Simulation summary

MgAlON in Pca21
functional: r²SCAN
remark: signs depend on the cell's orientation
piezoelectric constant d15: 4.5 pC/N
piezoelectric constant d24: 5.7 pC/N
piezoelectric constant d31: 3.8 pC/N
piezoelectric constant d32: 4.1 pC/N
piezoelectric constant d33: -8.9 pC/N

BeP2 in P41212
functional: r²SCAN
remark: signs depend on the cell's orientation
piezoelectric constant d14: 0.0 pC/N

CrHfNbO6 in P42nm
functional: r2SCAN+U and HSE06
remark: signs depend on the cell's orientation
piezoelectric constant d15: -2.3 pC/N
piezoelectric constant d31: -0.8 pC/N
piezoelectric constant d33: 0.0 pC/N

Ga3Ca3SbSi2O14 in P321
functional: r²SCAN
remark: signs depend on the cell's orientation
piezoelectric constant d11: -4.5 pC/N
piezoelectric constant d14: 33.6 pC/N

wurtzite BeSe in P63mc
functional: r²SCAN
remark: signs depend on the cell's orientation
piezoelectric constant d15: 2.2 pC/N
piezoelectric constant d31: 0.9 pC/N
piezoelectric constant d33: -2.2 pC/N

Mg3B7O13F in R3c
functional: r²SCAN
remark: signs depend on the cell's orientation
piezoelectric constant d15: -1.1 pC/N
piezoelectric constant d22: 0.9 pC/N
piezoelectric constant d31: -0.3 pC/N
piezoelectric constant d33: 2.4 pC/N

AlCdCuS3 in Cm
functional: r²SCAN
remark: signs depend on the cell's orientation
piezoelectric constant d11: 5.0 pC/N
piezoelectric constant d12: -1.8 pC/N
piezoelectric constant d13: -2.8 pC/N
piezoelectric constant d15: -1.3 pC/N
piezoelectric constant d24: 4.0 pC/N
piezoelectric constant d26: -6.5 pC/N

Ti3MgLa2Ca2O12 in P1
functional: r²SCAN
remark: signs depend on the cell's orientation
piezoelectric constant d31: -2.0 pC/N
piezoelectric constant d32: 0.2 pC/N
piezoelectric constant d33: 2.9 pC/N
piezoelectric constant d34: 3.6 pC/N
piezoelectric constant d35: 9.1 pC/N
piezoelectric constant d36: 0.5 pC/N

NbSeO5 in P1
functional: r2SCAN+rVV10 and r2SCAN
remark: signs depend on the cell's orientation
piezoelectric constant d31: 2.6 pC/N
piezoelectric constant d32: -8.8 pC/N
piezoelectric constant d33: 7.2 pC/N
piezoelectric constant d34: 7.1 pC/N
piezoelectric constant d35: 14.0 pC/N
piezoelectric constant d36: 26.2 pC/N

Ga2MgO4 in R3m
functional: r²SCAN
remark: signs depend on the cell's orientation
piezoelectric constant d15: 0.8 pC/N
piezoelectric constant d22: -1.3 pC/N
piezoelectric constant d31: 0.4 pC/N
piezoelectric constant d33: -1.3 pC/N

rhombohedral TiBaO3
functional: r²SCAN
remark: signs depend on the cell's orientation
piezoelectric constant d15: -288 pC/N
piezoelectric constant d22: 81.1 pC/N
piezoelectric constant d31: -5.4 pC/N
piezoelectric constant d33: -12.9 pC/N
measured: piezoelectric coefficient d33 400 pC/N (rhombohedral, single crystal, approximate, engineered-domain crystal poled along [001]c, below room temperature, strain versus E-field slope)

GeB2F8 in C2
functional: r2SCAN+rVV10 and r2SCAN
remark: signs depend on the cell's orientation
piezoelectric constant d14: -13.7 pC/N
piezoelectric constant d16: 59.2 pC/N
piezoelectric constant d21: 2.8 pC/N
piezoelectric constant d22: -0.5 pC/N
piezoelectric constant d23: 7.5 pC/N
piezoelectric constant d25: -3.3 pC/N

Al2Cs2Si3O10 in Fdd2
functional: r²SCAN
remark: signs depend on the cell's orientation
piezoelectric constant d15: 7.4 pC/N
piezoelectric constant d24: -9.2 pC/N
piezoelectric constant d31: -0.1 pC/N
piezoelectric constant d32: 0.5 pC/N
piezoelectric constant d33: 3.5 pC/N

GaCuTeS in I212121
functional: r²SCAN
remark: signs depend on the cell's orientation
piezoelectric constant d14: 1.0 pC/N
piezoelectric constant d25: 2.1 pC/N
piezoelectric constant d36: 1.2 pC/N

Au2In2Se3S in C2
functional: r2SCAN+rVV10 and r2SCAN
remark: signs depend on the cell's orientation
piezoelectric constant d34: -14.4 pC/N
piezoelectric constant d36: 4.0 pC/N

SnMn2ZnO6 in R3
functional: r2SCAN+U and HSE06
remark: signs depend on the cell's orientation
piezoelectric constant d11: 3.3 pC/N
piezoelectric constant d14: -5.6 pC/N
piezoelectric constant d15: 1.5 pC/N
piezoelectric constant d22: -1.0 pC/N
piezoelectric constant d31: -0.3 pC/N
piezoelectric constant d33: 0.8 pC/N

Ag3(SeO4)F in P-43m
functional: r²SCAN
remark: signs depend on the cell's orientation
piezoelectric constant d14: 84.0 pC/N

SbPS in P1
functional: r2SCAN+rVV10 and r2SCAN
remark: signs depend on the cell's orientation
piezoelectric constant d11: -21.2 pC/N
piezoelectric constant d12: 2.3 pC/N
piezoelectric constant d13: 6.1 pC/N
piezoelectric constant d14: 0.9 pC/N
piezoelectric constant d15: 3.1 pC/N
piezoelectric constant d16: -9.5 pC/N

La3Y5O12 in P1
functional: r²SCAN
remark: signs depend on the cell's orientation
piezoelectric constant d11: 0.1 pC/N
piezoelectric constant d12: 0.1 pC/N
piezoelectric constant d13: 0.3 pC/N
piezoelectric constant d14: 0.0 pC/N
piezoelectric constant d15: 0.1 pC/N
piezoelectric constant d16: 0.2 pC/N

V4NiCuO12 in C2
functional: r2SCAN+U and HSE06
remark: signs depend on the cell's orientation
piezoelectric constant d34: -1.4 pC/N
piezoelectric constant d36: -4.9 pC/N

TaPtAl in F-43m
functional: r²SCAN
remark: signs depend on the cell's orientation
piezoelectric constant d14: 3.3 pC/N

Na2Ca3Al2F14 in I213
functional: r²SCAN
remark: signs depend on the cell's orientation
piezoelectric constant d14: 4.4 pC/N

Al2AuCuTe4 in I-4
functional: r2SCAN+rVV10 and r2SCAN
remark: signs depend on the cell's orientation
piezoelectric constant d14: -2.2 pC/N
piezoelectric constant d15: 1.2 pC/N
piezoelectric constant d31: 0.5 pC/N
piezoelectric constant d36: 0.8 pC/N

AlBaSi4O3N5 in Cmc21
functional: r²SCAN
remark: signs depend on the cell's orientation
piezoelectric constant d15: -8.4 pC/N
piezoelectric constant d24: 1.2 pC/N
piezoelectric constant d31: -0.6 pC/N
piezoelectric constant d32: -0.1 pC/N
piezoelectric constant d33: 0.5 pC/N